the reaction H2O* → OH* + H* on Mo(110) precovered with 2.3 acac per nm², 1.75 nm² cell, acac: acetylacetonate by harmonic transition-state theory on rev-vdW-DF2 (remark: this method missed its lab check on clean surfaces' barriers; the layer has a lower arrangement that the search missed; the barrier may be too high, as the path starts above the reactants' lowest state; any barrier to entering the layer is left out) -> log10 of the unblocked reaction probability per gas-surface encounter at 300 °C (no blocking by the layer) -0.9
the reaction Rh(acac)(cod)* → Rh(CH3C(O)CHC(CH2)O)(cod)* + H* on Rh(211) precovered with 7.9 O per nm², 1.78 nm² cell, acac: acetylacetonate, cod: 1,5-cyclooctadiene by harmonic transition-state theory on RPBE//rev-vdW-DF2 (remark: may be too fast, as any rise to the separated fragments isn't counted) -> log10 of the unblocked reaction probability per gas-surface encounter at 300 °C (no blocking by the layer) -24.4
reaction IrCp(CO)2* → IrCp(CO)* + CO* on Ir(111) precovered with 3.7 NH per nm², simulation cell of 1.61 nm² in the surface plane by harmonic transition-state theory on r²SCAN+rVV10//rev-vdW-DF2 (remark: the same calculation in rev-vdW-DF2 missed its lab check on clean surfaces' barriers; the layer has a lower arrangement that the search missed; the search may have missed a lower arrangement of the layer; may be too fast, as any rise to the separated fragments isn't counted) -> log10 of the unblocked reaction probability per gas-surface encounter at 300 °C (no blocking by the layer) 0.0
reaction Ru(CH2CHCH2)2(cod)* → Ru(CH2CHCH2)(CH2CHCH)(cod)* + H* on Ru(0001) precovered with 7.5 NH per nm², 1.59 nm² cell, cod: 1,5-cyclooctadiene by harmonic transition-state theory on rev-vdW-DF2 (remark: this method missed its lab check on clean surfaces' barriers; the layer has a lower arrangement that the search missed; any barrier to entering the layer is left out; may be too fast, as any rise to the separated fragments isn't counted) -> log10 of the unblocked reaction probability per gas-surface encounter at 300 °C (no blocking by the layer) 0.0